With r2SCAN+rVV10, we obtain for amorphous As36Ga28Se36 (remark: a learned potential made the glass) an isochoric specific heat capacity from harmonic phonons at 500 K of 0.326 J/(g K) and an isochoric specific heat capacity from harmonic phonons at 600 K of 0.328 J/(g K).
Calculations on amorphous W64Ni36 with r²SCAN (remark: a learned potential made the glass; some cells are partly ordered) yield an isochoric specific heat capacity from harmonic phonons at 500 K of 0.176 J/(g K) and an isochoric specific heat capacity from harmonic phonons at 600 K of 0.177 J/(g K).
With r2SCAN+rVV10, we obtain for a-As–Te–S (12 at.% As, 50 at.% Te and 38 at.% S) (remark: a learned potential made the glass) an isochoric specific heat capacity from harmonic phonons at 500 K of 0.287 J/(g K) and an isochoric specific heat capacity from harmonic phonons at 600 K of 0.289 J/(g K).
Calculations on amorphous silicon-nitrogen (45 at.% Si and 55 at.% N, 2.805 g/cm3) with r2SCAN+rVV10 (remark: a learned potential made the glass) yield an isochoric specific heat capacity from harmonic phonons at 100 K of 0.161 J/(g K), an isochoric specific heat capacity from harmonic phonons at 150 K of 0.320 J/(g K), an isochoric specific heat capacity from harmonic phonons at 200 K of 0.470 J/(g K), an isochoric specific heat capacity from harmonic phonons at 250 K of 0.600 J/(g K), an isochoric specific heat capacity from harmonic phonons at 300 K of 0.709 J/(g K) and an isochoric specific heat capacity from harmonic phonons at 400 K of 0.867 J/(g K).
With r2SCAN+rVV10, we obtain for a-AlTiOx (Al:Ti = 87:13) (remark: a learned potential made the glass) an isochoric specific heat capacity from harmonic phonons at 500 K of 0.978 J/(g K) and an isochoric specific heat capacity from harmonic phonons at 600 K of 1.03 J/(g K).
With r2SCAN+rVV10, we obtain for amorphous Si66Mg34 oxide (remark: a learned potential made the glass) an isochoric specific heat capacity from harmonic phonons at 100 K of 0.271 J/(g K), an isochoric specific heat capacity from harmonic phonons at 150 K of 0.438 J/(g K), an isochoric specific heat capacity from harmonic phonons at 200 K of 0.576 J/(g K), an isochoric specific heat capacity from harmonic phonons at 250 K of 0.689 J/(g K), an isochoric specific heat capacity from harmonic phonons at 300 K of 0.780 J/(g K) and an isochoric specific heat capacity from harmonic phonons at 400 K of 0.915 J/(g K).
Calculations on a-Hf0.7Y0.22Sr0.08Ox with r2SCAN+rVV10 (remark: a learned potential made the glass) yield an isochoric specific heat capacity from harmonic phonons at 100 K of 0.132 J/(g K), an isochoric specific heat capacity from harmonic phonons at 150 K of 0.194 J/(g K), an isochoric specific heat capacity from harmonic phonons at 200 K of 0.241 J/(g K), an isochoric specific heat capacity from harmonic phonons at 250 K of 0.276 J/(g K), an isochoric specific heat capacity from harmonic phonons at 300 K of 0.301 J/(g K) and an isochoric specific heat capacity from harmonic phonons at 400 K of 0.333 J/(g K).
With r2SCAN+rVV10, we obtain for amorphous hafnium silicon titanium oxide (Si/(Hf+Si+Ti) = 0.27, Ti/(Hf+Si+Ti) = 0.06) (remark: a learned potential made the glass) an isochoric specific heat capacity from harmonic phonons at 100 K of 0.134 J/(g K), an isochoric specific heat capacity from harmonic phonons at 150 K of 0.201 J/(g K), an isochoric specific heat capacity from harmonic phonons at 200 K of 0.254 J/(g K), an isochoric specific heat capacity from harmonic phonons at 250 K of 0.296 J/(g K), an isochoric specific heat capacity from harmonic phonons at 300 K of 0.328 J/(g K) and an isochoric specific heat capacity from harmonic phonons at 400 K of 0.371 J/(g K).